First-principles data

Q: What does GGA-PBEsol give for MgFe2O3 (C2/m, monoclinic) (at 1.5 GPa) (remark: not the ground state)?
A: The density of states within about 0.4 eV of the Fermi level is 0.578 states/eV per atom, the highest zone-centre vibration of the computed cell is 491.8 cm⁻¹ and the largest spin moment on one atom is 3.304 μB.